Crystal  Space group  Case  Functional  Remark  Result
clean (010)-oriented NiSi surface (Pnma convention, b shorter than a and c)  -  surface Ni atom (bonded to 4 Si, and to 2 C of the adsorbate; 0.2 Å above the adsorbate-free surface's top heavy atom) beside intact adsorbed pyridine, areal coverage of 0.89 per square nanometer  r2SCAN ΔSCF on r2SCAN+rVV10 geometries  its lab check passed, but had no case like this; the thin slab distorts; the surface is metastable, as it has a lower form; its calibration, in a metal, may not carry over  EB(Ni 2p3/2) (EF = 0, calibrated to one experimental line) 853.21 eV
the gas-phase dissociation NbI5 → NbI4 + I  -  -  r2SCAN-D4//ωB97X-D3(BJ)  not checked against measurements  bond dissociation energy at 0 K 1.46 eV
the reaction Ru(dmbd)(CO)3* → Ru(CO)3* + dmbd* on Ru/Si-terminated CsCl-type RuSi(110)  -  dmbd: 2,3-dimethylbutadiene  optB88-vdW//rev-vdW-DF2  the same calculation in rev-vdW-DF2 missed its lab check; the path may rise further; only an estimate, as no saddle converged  ETS − EIS, with the adsorbed reactant as initial state 0.56 eV; apparent activation energy relative to the gas-phase reactant -0.33 eV
TiO2 (anatase)  -  monodomain C2/c phase under +2% (112) epitaxial strain, ideal anatase axes chosen so that a ≤ b, 0 K, lattice vectors fixed  r2SCAN+rVV10 with PBEsol's Born charges and ε∞  this method missed its lab check  lowest principal value of the static dielectric constant κ 28.4; intermediate principal value of the static permittivity tensor 62.3; maximum principal static relative permittivity 68.8
amorphous In-Ga-Zn oxide (In:Ga:Zn = 3:1:1)  -  In atom (bonded to 6 O; 2.99 Å from the defect) at interstitial H (charge -1; as H on metal; nearest metals Zn at 1.7 Å, In at 1.9 Å, In at 3.0 Å, In at 3.3 Å and Ga at 3.4 Å)  HSE06 on r2SCAN geometries  such values missed their lab check, which had only other elements; a learned potential made the glass; usually not the lowest form at this charge  ¹¹⁵In quadrupole coupling C_Q (eQV_zz/h) -174 MHz
AlClI2 adsorbed on Al-terminated Al3Ta(110)  -  -  detailed balance with unit sticking on RPBE//rev-vdW-DF2  the same calculation in rev-vdW-DF2 missed its lab check on binding energies  lg(k_des/s⁻¹) at T = 200 °C 1.8; lg(k_des/s⁻¹) at T = 300 °C 4.5; lg(k_des/s⁻¹) at T = 400 °C 6.4
O/TiN(111) (1 ML in bulk-continuation N sites, 1/3 of the O present as OH)  -  Ti atom (bonded to 4 Cl, and to O of the surface) of intact adsorbed TiCl4, areal coverage of 1.08 per square nanometer  r2SCAN on r2SCAN+rVV10 geometries  an idealized termination  ground-state Bader charge of Ti 2.07 e; Bader charge on Ti in the core-hole state, including the charge of the hole 1.72 e; number of electrons gained by the adsorbate on core-hole formation from Bader analysis, which overestimates the charge transfer 1.17
reaction Ru(CH2CHCHCH2)(PhEt)* → Ru(PhEt)* + CH2CHCHCH2* on Ru(0001) precovered with 7.5 NH per nm²  -  1.59 nm² cell, PhEt: ethylbenzene  RPBE//rev-vdW-DF2  a lower path may have been missed; only an estimate, as no saddle converged; the reactant is unbound in this method, so this means little  ETS − EIS, with the adsorbed reactant as initial state 0.85 eV
NH3 attack on a Ge(OH)3-OSiH3 cluster representing oxidized SiGe with Ge–O bond rupture in aqueous medium  -  3 extra explicit H2O, [etchant] = 1 M, associative pathway  LC-ωPBE-D3(BJ)/SMD//B3LYP-D4  this method missed its lab check  complexation free energy at 25 °C (reactant complex minus separated reactants) 30.3 kJ/mol; Gibbs free energy of the first transition state (Ge-N bond formation) relative to the separated reactants at 25 °C 44.4 kJ/mol; relative free energy ΔG of the adduct IM1 at 25 °C (separated reactants taken as zero) 14.6 kJ/mol; relative free energy of TS2 at 25 °C (Ge-O bond formation, separated reactants taken as zero) 37.9 kJ/mol; free energy of intermediate 2 (an adduct) with respect to the isolated reactants at 25 °C 36.7 kJ/mol; ΔG‡ of TS3 (step with 2 H transfers) with respect to the separated reactants at 25 °C 69.8 kJ/mol
gas-phase dissociative electron attachment e⁻ + PtHMe3 → PtMe3⁻ + H  -  -  PBE0-D3(BJ)//ωB97X-D3(BJ)  not checked against measurements  thermodynamic threshold energy at 0 K 0.39 eV
gas-phase reaction Sr(OH)2 → Sr(OH) + OH  -  -  PBE0-D3(BJ)  not checked against measurements  bond strength as the dissociation enthalpy at T = 298 K 416.6 kJ/mol; molar reaction entropy Δ_rS_m at 298 K and 1 bar 133 J/(mol K)
aqueous [Cu(H2PO4)(H2O)5]⁺  -  octahedral, doublet, ligand bound by 1 phosphoryl O, protonated at phosphoryl O ×2; ligand, in any protonation state: phosphate  B3LYP-D4/C-PCM with no outer waters  -  highest harmonic vibrational frequency 3842 cm⁻¹
interstitial O in amorphous In-Ga-Zn oxide (In:Ga:Zn = 1:1:4)  -  at a site where it rests at charge 0 as a peroxide ion, with O bonded to Zn at 2.03 Å, Zn at 2.10 Å, Zn at 2.11 Å, and O bonded to Zn at 1.96 Å, In at 2.26 Å  HISS  a learned potential made the glass; not checked against measurements, and a related check on crystals missed; one site in one model  E_CBM - E(0/−2) 1.13 eV; E(0/−2) - E_VBM 2.14 eV
one S atom on substrate-free graphene with a hexagonal six-vacancy cluster and N_C substitutions at its 6 rim sites  -  position: landing site  r2SCAN+rVV10  the spin state depends on the k-mesh  magnetic moment from the integrated net spin density 1.95 μ_B
aqueous SiF3-CH(SiH3)2 + F⁻ reaction (Si-C cleavage, SiC or SiCO cluster model)  -  3 extra explicit H2O, [etchant] = 1 M, associative pathway  r2SCAN-D4/SMD//B3LYP-D4  this method missed its lab check  complexation free energy at 25 °C (reactant complex minus separated reactants) 31.7 kJ/mol; Gibbs energy of the first transition state relative to the separated reactants (Si-F forms and Si-O forms, 25 °C) 78.0 kJ/mol; ΔG of the adduct intermediate with respect to the separate reactants at 25 °C -2.8 kJ/mol; Gibbs energy of the Si–C cleavage/H-transfer transition state (TS2) at 25 °C measured from the reactants at infinite separation 85.3 kJ/mol; G_rel of the product complex (25 °C, reference: infinitely separated reactants) -100.6 kJ/mol
the gas-phase dissociative ionization e⁻ + RhH(CO)2 → RhH(CO) + CO⁺ + 2 e⁻  -  -  ωB97M-V//ωB97X-D3(BJ)  not checked against measurements  thermodynamic threshold energy at 0 K 15.74 eV
bare (110) face of tungsten  -  reaction OctPO3H2 → C8H18O3P* + H* (by O-H scission; OctPO3H2 = octylphosphonic acid), surface cell area 1.48 nm²  r2SCAN+rVV10  not checked against measurements  E(adsorbed products) − E(separated reactants) -4.16 eV
monoclinic HfO2  P21/c  Si on Hf's site next to interstitial Li, charge -1, C1 symmetry, atom: the defect's Si, with 3 O and 1 Li as neighbours  r²SCAN  -  largest wavenumber from the one-atom partial Hessian (rest of the lattice frozen) 552 cm⁻¹; single-atom vibrational frequency along the axis of intermediate stiffness with all other atoms frozen 482 cm⁻¹; lowest vibrational wavenumber from the single-atom partial Hessian (all other atoms frozen) 412 cm⁻¹
hydroxylated wurtzite ZnO(10-10), with 3.0 terminal OH, 3.0 bridging OH and 3.0 H2O per nm²  -  reaction O-H* + Hf(NEtMe)4 → O-Hf(NEtMe)3* + HNEtMe (first ligand exchange), 1.34 nm² supercell  HSE06-D3(BJ)//r2SCAN+rVV10  not checked against measurements  reactant adsorption energy (negative if bound) -1.40 eV; reaction energy with both reactants and products at infinite separation -1.88 eV; reaction energy ΔE, separated reactants → separated products, at the most favorable site found -1.95 eV; reaction energy ΔE, separated reactants → adsorbed products (before desorption) -1.57 eV
germanium  Fd-3m  isotropic in-plane tensile strain, (111) orientation, out-of-plane lattice spacing optimized  r²SCAN  -  relative volume change at 12% biaxial strain 20.9 %; relative volume change at 14% biaxial strain 24.4 %; relative volume change at 16% biaxial strain 28.1 %; relative volume change at 18% biaxial strain 31.7 %; relative volume change at 20% biaxial strain 35.5 %; relative volume change at 22% biaxial strain 38.8 %
gas-phase oxidative addition Ru(dmbd)(CO)2 + CH3OH → RuH(CH3O)(dmbd)(CO)2  -  dmbd: 2,3-dimethylbutadiene  transition-state theory with Eckart tunneling on ωB97M-V//ωB97X-D3(BJ)  this method missed its lab check on rates; part of the path wasn't followed, so the barrier may be higher; may be far slower at low pressure  common logarithm of the high-pressure limiting rate coefficient in cm³ molecule⁻¹ s⁻¹ at 100 °C -26.2; common logarithm of the high-pressure limiting rate coefficient in cm³ molecule⁻¹ s⁻¹ at 200 °C -23.9; common logarithm of the high-pressure limiting rate coefficient in cm³ molecule⁻¹ s⁻¹ at 300 °C -22.3; common logarithm of the high-pressure limiting rate coefficient in cm³ molecule⁻¹ s⁻¹ at 400 °C -21.2
CHCC(C)CHCHC(ads) on Ir(211)  -  -  optB88-vdW//rev-vdW-DF2  the same calculation in rev-vdW-DF2 missed its lab check  formation energy (reference species: CH4(g), H2(g)) 7.29 eV
2H-WSe2  P63/mmc  Nb on W's site, 2H polytype, at the measured lattice, charge -1, atom: W with 6 Se at 2.52 to 2.53 Å, 3.3 Å from the defect  r2SCAN ΔSCF  such values missed their lab check, which had only other elements  W 4f core-level shift (CLS) referenced to the ideal bulk crystal -0.44 eV; W 4f BE shift due to initial-state effects, relative to the perfect lattice -0.44 eV; final-state contribution to the W 4f core-level shift relative to the perfect crystal 0.00 eV
polar orthorhombic (Pca21) HfO2 with La on 6.25% of the cation sites, Ce on 3.12% of the cation sites and compensating vacancies on 1.56% of the O sites  -  stress-free, one quasi-random Hf29La2CeO63 cell  GGA-PBEsol  not checked against measurements  K_VRH 203 GPa; shear modulus (Voigt–Reuss–Hill average) 98 GPa
aqueous [IrCl2(H2O)4]⁺  -  octahedral, singlet  B3LYP-D4/C-PCM with no outer waters  -  highest harmonic vibrational frequency 3750 cm⁻¹
Mo(110) surface with a 1/2 ML (2×1) oxygen overlayer in threefold sites  -  C atom (bonded to 3 H and C) of intact adsorbed acetic acid, areal coverage of 0.89 per square nanometer  PBEsol ΔSCF on r2SCAN+rVV10 geometries  not checked against measurements  EB(C 1s) + Φ(adsorbate-free surface) − EB(C 1s, C bonded to 3 H and C in AcOH gas) -0.64 eV
polar orthorhombic ZrO2 (space group 29) with a cation-site Ce fraction of 6.25%  -  (001) thin film under 0% biaxial strain, one quasirandom Zr30Ce2O64 supercell  LDA  not checked against measurements  unit-cell dimension a 5.229 Å; b-axis length 5.043 Å; c 5.059 Å
aqueous half-reaction [PtCl2(OH)2(H2O)2] + 2 H⁺ + 2 e⁻ ⇌ [PtCl2(H2O)2] + 2 H2O  -  -  ωB97M-V/SMD//B3LYP-D4 with 12 explicit outer waters plus a DLPNO-CCSD(T) correction found without them  the method's mean absolute error on like measurements is 0.09 V  E° vs SHE 1.11 V
solution-phase reaction H2O2 + GeF(OH)3 → HF + Ge(OH)3(OOH) (solvent: water)  -  1 mol dm⁻³ in pure water, undissociated forms, no explicit solvent  DLPNO-CCSD(T)/CBS//B3LYP-D4 plus ωB97M-V/SMD solvation  checked against only a few measurements; the continuum hydrates HF too weakly  ΔG at 25 °C 38.1 kJ/mol
dissociative electron ionisation of an isolated C2H5F molecule into C2H5⁺, atomic fluorine and 2 outgoing electrons  -  parent molecule: fluoroethane  r2SCAN-D4//ωB97X-D3(BJ)  -  thermodynamic threshold energy at 0 K 12.91 eV
the reaction CH3Cl* → CH3* + Cl* on Si-terminated IrSi(011) (axes b < a < c)  -  -  harmonic transition-state theory on RPBE//rev-vdW-DF2  -  decadic logarithm of the forward rate coefficient in s⁻¹ at 200 °C 3.7; decadic logarithm of the forward rate coefficient in s⁻¹ at 300 °C 5.2; decadic logarithm of the forward rate coefficient in s⁻¹ at 400 °C 6.3; log10 of the reverse rate coefficient in s⁻¹ per surface site at 300 °C, for unit coverages of the reacting species -12.1; log10 of the reaction probability per incident gas molecule at 300 °C -10.5
splitting of chemisorbed SiH2I into adsorbed SiH2 and an iodine adatom on Si-terminated NbSi2(10-12)  -  -  RPBE//rev-vdW-DF2  a bond is so stretched that an adsorbate may be little more than its pieces; the saddle has no imaginary mode on a rigid slab  ETS − EIS, with the adsorbed reactant as initial state 0.00 eV